Simulation summary

Compound  Case  Theory  Remark  Chain tilt θt away from the perpendicular to the surface [degrees]
adsorbate-free Mo(110) surface  ordered monolayer of the carboxylic acid C13H26O2 (R-COOH → RCOO* + ½ H2, R = dodecyl), surface density 3.58 molecules per nm², 1 in each cell  rev-vdW-DF2  this kind of calculation missed its lab check; such tilts were far too large; a carboxylate has bent over, and binds through its carbon too  51